{"compound": "monoclinic C8H5Br2NO4", "space_group": "P21/c, #14", "method": "r²SCAN+rVV10", "calculated E_g [eV]": 2.34}